Calculations on tetragonal Ir4HgGa3 intermetallic (P4/mmm) with SCAN+rVV10 yield a formation energy of -0.07 eV/atom. Calculations on Ba2MnZnO2SeS (P3m1) with DFT (PBEsol) yield a hole mass (harmonic mean over directions) of 0.475 m_e and a largest spin moment on one atom of 4.199 μB. Calculations on trigonal ordered In2.5Al0.5P2Bi (P3m1) (in the In5AlP4Sb2 lattice) with HSE06 hybrid DFT (remark: doubtful: the k-points may have missed a band edge, or a crossing of bands) yield a computed band gap of 0.16 eV. With DFT (PBE), we obtain for SmNdMn2Ni8 (Pmmm) a formation energy of -0.22 eV/atom. Calculations on Hg2TeS (P1) with r2SCAN meta-GGA yield a computed smallest direct gap of 0.960 eV. Calculations on monoclinic LaMoN3 (lanthanum molybdenum nitride) (P21/m) (under biaxial strain of -1% in the (001) plane) with HSE06 hybrid DFT yield a computed band gap of 2.33 eV. With HSE06 hybrid DFT, we obtain for cubic MgLaYAl intermetallic (F-43m) a computed band gap of 0.00 eV. Calculations on orthorhombic Li2PbGeS3Se (Cmc21) (ordered, space group Cm, 39% unlike pairs) with r2SCAN meta-GGA yield an energy relative to the Cm order with 50% unlike pairs of 1.287 meV/atom. With vdW-DF2, we obtain for monoclinic CoNi2 intermetallic (C2/m) (uniaxial strain ∥ [010]: -2%) a density of states within about 0.2 eV of the Fermi level of 1.054 states/eV per atom, a spin polarisation near the Fermi level of -70.89 % and a largest spin moment on one atom of 1.589 μB. Calculations on BaGeO3 (R-3m) (on the lattice of BaSiO3) with DSH yield a computed band gap of 6.34 eV. Calculations on tetragonal ordered AlP0.25As0.25Sb0.5 (I-42m) with r2SCAN meta-GGA yield a computed band gap of 1.30 eV. With MACE-MPA-0 (machine-learned potential), we obtain for orthorhombic Sn2Si4C3Ge3 (Pmm2) (under biaxial strain of -2% in the (010) plane) an energy relative to the unstrained cell of 6.928 meV/atom and a mean in-plane stress, positive in tension of -3.124 GPa.